crystal, case, functional, remark, zero-point correction to the activation energy of diffusion [eV]
single N atom inserted into amorphous Ti₃₅Si₂₂N₄₃, averaged over structural models, r2SCAN meta-GGA, "not checked against measurements; a most stable site has a host atom moved to another place, and a lower one may have been missed; exchange with the host's own atoms wasn't searched, and may be easier; a learned potential made the glass", -0.04